L21 ScCo2Ga: theory against experiment

Net moment: experiment: 0.125 μB (saturation moment per atom, at 4.2 or 5 K) | calculated: DFT (r2SCAN) 0 μB/atom